## Al1 Lu1 O3 (space group No. 62)
r2SCAN results
volume: 10 Å3/atom